[RPBE] pseudomorphic V on bare cubic TaN(100) (remark: the same calculation in r2SCAN+rVV10 missed its lab check on wetting; includes a change of the substrate itself; a soft, vacancy-free slab, unlike the real crystal): formation energy per atom of monolayer 3 relative to the unstrained bulk metal = -0.14 eV